Simulation summary

Q: What does r2SCAN give for Bi8Ga14O36RuTi [No. 3]?
A: The r2SCAN electronic dielectric constant is 4.53.

Task: estimate the r2SCAN result for Li2S2O7 [Pnma].
Answer: r2SCAN electronic dielectric constant 2.30

Task: estimate the r2SCAN result for AlGeNaTe4 [No. 82].
Answer: r2SCAN electronic dielectric constant 6.66

Q: What does r2SCAN give for calcite-type InBO3 [R-3c]?
A: The r2SCAN electronic dielectric constant is 3.42.

Q: What does r2SCAN give for As3Cs5O10 [No. 92]?
A: The r2SCAN electronic dielectric constant is 2.80.

Task: estimate the r2SCAN result for MgTiN2 [Pnma].
Answer: r2SCAN electronic dielectric constant 7.53

Q: What does r2SCAN give for GeOsSe [No. 14]?
A: The r2SCAN electronic dielectric constant is 17.75.

Q: What does r2SCAN give for Cd3F4S [No. 166]?
A: The r2SCAN electronic dielectric constant is 4.10.

Q: What does r2SCAN give for PON [I212121]?
A: The r2SCAN electronic dielectric constant is 3.08.

Q: What does r2SCAN give for Be15In2Mg7Te24 [No. 1]?
A: The r2SCAN electronic dielectric constant is 7.26.

Task: estimate the r2SCAN result for AlLi4N6SiSr2Y [No. 8].
Answer: r2SCAN electronic dielectric constant 5.14

Task: estimate the r2SCAN result for monoclinic InNbO4.
Answer: r2SCAN electronic dielectric constant 4.84

Q: What does r2SCAN give for wurtzite TeZn?
A: The r2SCAN electronic dielectric constant is 7.64.
As measured, TeZn (F-43m) has an electronic permittivity of 7.28 (300 K).

Task: estimate the r2SCAN result for Ca2FN [No. 141].
Answer: r2SCAN electronic dielectric constant 4.21

Q: What does r2SCAN give for Ge5O22Sr4Ti4 [No. 14]?
A: The r2SCAN electronic dielectric constant is 3.92.

Q: What does r2SCAN give for Ba6MgO26Sr20 [No. 107]?
A: The r2SCAN electronic dielectric constant is 3.95.

Q: What does r2SCAN give for Al2CuLiS4 [No. 4]?
A: The r2SCAN electronic dielectric constant is 4.95.

Q: What does r2SCAN give for As2BeSi [No. 29]?
A: The r2SCAN electronic dielectric constant is 9.65.

Task: estimate the r2SCAN result for PbTe [No. 194].
Answer: r2SCAN electronic dielectric constant 12.48
Experiment gives PbTe (rock-salt, Fm-3m) an electronic permittivity of 32.6.

Q: What does r2SCAN give for LiHg2InS4 [I-4]?
A: The r2SCAN electronic dielectric constant is 6.26.

Task: estimate the r2SCAN result for Sr2AgTcO6 [P21/c].
Answer: r2SCAN electronic dielectric constant 8.87

Q: What does r2SCAN give for RbSb [No. 14]?
A: The r2SCAN electronic dielectric constant is 6.93.

Task: estimate the r2SCAN result for Ca3NF3 [Pm-3m].
Answer: r2SCAN electronic dielectric constant 3.14

Q: What does r2SCAN give for C4CoLiO4 [No. 215]?
A: The r2SCAN electronic dielectric constant is 2.52.